First-principles data

## BiNbO4 (I4_1/a, no. 88)
r²SCAN results
hole eff. mass (ab plane): 1.1 m₀
effective hole mass along the crystallographic c axis: 7.8 m₀